Simulation summary

In3AlP4 [Pmm2] / r²SCAN / mass density 4.230 g/cm^3 / nearest-neighbor distance averaged over all atoms 2.462 angstrom / unit-cell parameter a 4.095 angstrom / b-axis length 8.201 angstrom / lattice parameter c 5.790 angstrom / ⟨dNN⟩ (P site, 4-fold coordination) 2.511 angstrom